DFT-r2SCAN run on Ta3Ag (Pm-3m) (remark: without LO-TO splitting) finished: highest Γ-point phonon frequency = 193 cm⁻¹
PBE+D3(BJ) run on AlBNP (P-6m2) (remark: without LO-TO splitting) finished: highest Γ-point phonon frequency = 1022 cm⁻¹
PBE+D3(BJ) run on hexagonal MoSeTe (P-6m2) (remark: without LO-TO splitting) finished: highest Γ-point phonon frequency = 337 cm⁻¹
MACE-MPA-0 (machine-learned potential) run on tetragonal TiNb3Co8 (P-4m2) (remark: without LO-TO splitting) finished: highest Γ-point phonon frequency = 331 cm⁻¹
DFT-r2SCAN run on TaPd3 (Pm-3m), on the lattice of TaRh3 (remark: without LO-TO splitting) finished: highest Γ-point phonon frequency = 232 cm⁻¹
DFT-PBEsol run on Ga3AlPAs3 (Pm) (remark: without LO-TO splitting) finished: highest Γ-point phonon frequency = 412 cm⁻¹
MACE-MPA-0 (machine-learned potential) run on Zn2GaSc3O8 (R-3m) (remark: without LO-TO splitting) finished: highest Γ-point phonon frequency = 615 cm⁻¹
DFT-PBE run on InAuSb2 (P-4m2) (remark: without LO-TO splitting) finished: highest Γ-point phonon frequency = 162 cm⁻¹
PBE+D3(BJ) run on Al3InP4 (P-43m), +0.5% uniaxial strain along [001] (remark: without LO-TO splitting) finished: highest Γ-point phonon frequency = 436 cm⁻¹
DFT-PBE run on wurtzite AlP (P63mc), +3% uniaxial strain along [1-100], other dimensions held (remark: without LO-TO splitting) finished: highest Γ-point phonon frequency = 410 cm⁻¹
MACE-MPA-0 (machine-learned potential) run on monoclinic LuYTa2O8 (C2) (remark: without LO-TO splitting) finished: highest Γ-point phonon frequency = 789 cm⁻¹
PET-OMAD-S (machine-learned potential) run on tetragonal ZrWN (P4/nmm) (remark: without LO-TO splitting) finished: highest Γ-point phonon frequency = 460 cm⁻¹